Computed values

compound & space group & case & theory & lowest zone-center optical phonon frequency (negative if imaginary) [cm^-1] \\
\hline
Rb$_{2}$Ag$_{2}$SeTe & P$\bar{6}$m2 & -1% biaxial strain in the (10-10) plane & DFT-HSE06 & 37.62 \\